* MgGeSb$_{2}$ in I-42d: PBEsol volume per atom 31.2 Å^3/atom